First-principles data

crystal & symmetry & theory & result \\
\hline
K$_{2}$Al$_{2}$As$_{2}$O$_{7}$ & R-3m, rhombohedral & r2SCAN+rVV10 & atomic volume 16.4 Å³ per atom \\
CuHfTa$_{2}$S$_{6}$ & P6$_{3}$/mcm, hexagonal & r2SCAN+rVV10 & calculated VBM–CBM gap 0.00 eV \\
Ti$_{5}$Be$_{2}$B$_{4}$ & Cmmm, orthorhombic & r2SCAN meta-GGA & atomic volume 10.8 Å³ per atom \\
NaAgI$_{2}$ & R-3m, rhombohedral & HSE06 hybrid DFT & calculated VBM–CBM gap 3.34 eV \\